We ran DD-r2SCAN on Cd on Ga's site in wurtzite GaN (P63mc) (in its lowest form at each charge) (remark: not checked against measurements) and found that its relaxation volume (charge -1, Fermi level at the valence band top) is 8.6 Å³, its relaxation volume (charge -1, Fermi level at the conduction band bottom) is 2.6 Å³, its slope of the formation energy with tensile biaxial strain in the (001) plane (charge -1, Fermi level at the valence band top) is -145 meV/% and its slope of the formation energy with tensile strain under uniaxial stress along [100] (charge -1, Fermi level at the valence band top) is -49 meV/%. We ran RPBE on substitutional Cr paired with a monovacancy in copper (Cu) (in the lowest form on its migration path) (remark: a rival form or path lies close; the same calculation in PBEsol missed its lab check) and found that its relaxation volume is -0.4 Å³. When a Fe-on-Mg substitution in magnesium monoxide (MgO) (in its lowest form at each charge) is calculated with DD-r2SCAN (remark: not checked against measurements), the relaxation volume (charge +1, Fermi level at the valence band top) is 0.6 Å³ and the relaxation volume (charge +1, Fermi level at the conduction band bottom) is 10.9 Å³. When N on O's site in HfO2 (Pca21) (in its lowest form at each charge) is calculated with DD-r2SCAN (remark: not checked against measurements), the relaxation volume (charge -1, Fermi level at the valence band top) is 2.9 Å³, the relaxation volume (charge -1, Fermi level at the conduction band bottom) is 1.1 Å³, the slope of the formation energy with tensile biaxial strain in the (001) plane (charge -1, Fermi level at the valence band top) is -39 meV/% and the slope of the formation energy with tensile strain under uniaxial stress along [100] (charge -1, Fermi level at the valence band top) is 13 meV/%. When a Ti-on-Si substitution in 4H-carborundum (P6$_{3}$mc, no. 186) (in its lowest form at each charge) is calculated with DFT-HSE06 (remark: not checked against measurements), the relaxation volume (charge -1, Fermi level at the valence band top) is 7.5 Å³, the relaxation volume (charge -1, Fermi level at the conduction band bottom) is 7.1 Å³, the slope of the formation energy with tensile biaxial strain in the (001) plane (charge -1, Fermi level at the valence band top) is -209 meV/%, the slope of the formation energy with tensile strain under uniaxial stress along [100] (charge -1, Fermi level at the valence band top, minimum over orientations) is -91 meV/% and the slope of the formation energy with tensile strain under uniaxial stress along [100] (charge -1, Fermi level at the valence band top, maximum over orientations) is -65 meV/%. We ran RPBE on Ru on Ta's site in theta-TaN (P-6m2) (remark: not checked against measurements) and found that its relaxation volume is -0.3 Å³, its slope of the formation energy with tensile biaxial strain in the (001) plane is -60 meV/%, its slope of the formation energy with tensile strain under uniaxial stress along [100] (minimum over orientations) is -45 meV/% and its slope of the formation energy with tensile strain under uniaxial stress along [100] (maximum over orientations) is 26 meV/%. We ran DFT-HSE06 on a missing O atom in cubic scandium sesquioxide (Ia$\bar{3}$, no. 206) (in its lowest form at each charge) (remark: not checked against measurements) and found that its relaxation volume (charge +1, Fermi level at the valence band top) is 0.6 Å³ and its relaxation volume (charge +1, Fermi level at the conduction band bottom) is 1.9 Å³. We ran DFT-r2SCAN on a Br interstitial in zinc-blende Si$_{0.5}$Ge$_{0.5}$ (an ordered alloy, in the lowest form on its migration path) (remark: a rival form or path lies close; not checked against measurements) and found that its relaxation volume (charge +1, Fermi level at the valence band top) is 28.8 Å³ and its relaxation volume (charge +1, Fermi level at the conduction band bottom) is 26.0 Å³. We ran DFT-HSE06 on substitutional O in elemental silicon (Si) (in its lowest form at each charge) and found that its relaxation volume (charge -1, Fermi level at the valence band top) is -11.7 Å³, its relaxation volume (charge -1, Fermi level at the conduction band bottom) is -8.8 Å³, its slope of the formation energy with tensile biaxial strain in the (001) plane (charge -1, Fermi level at the valence band top, minimum over orientations) is 17 meV/%, its slope of the formation energy with tensile biaxial strain in the (001) plane (charge -1, Fermi level at the valence band top, maximum over orientations) is 235 meV/%, its slope of the formation energy with tensile strain under uniaxial stress along [110] (charge -1, Fermi level at the valence band top, minimum over orientations) is 8 meV/% and its slope of the formation energy with tensile strain under uniaxial stress along [110] (charge -1, Fermi level at the valence band top, maximum over orientations) is 168 meV/%. We ran RPBE on a Sn-on-Si substitution in CaF2-type nickel disilicide (remark: not checked against measurements) and found that its relaxation volume is 12.1 Å³, its slope of the formation energy with tensile biaxial strain in the (001) plane is -60 meV/% and its slope of the formation energy with tensile strain under uniaxial stress along [100] is -18 meV/%. When Re migration by the vacancy mechanism in Re (P63/mmc) (self-diffusion) is calculated with DFT-r2SCAN, the relaxation volume (in the lowest state) is -4.7 Å³ and the relaxation volume (at the transition state) is -2.9 Å³. When a Si-on-Sc substitution in scandium trialuminide (Al$_{3}$Sc) (Pm$\bar{3}$m, no. 221) is calculated with DFT-r2SCAN, the relaxation volume (216-site supercell) is -1.5 Å³, the distance from the defect atom to the nearest Al atom is 2.68 Å, the displacement of the Si defect atom from the center of its site is 0.27 Å and the Bader charge of the Si defect atom is -1.40 e.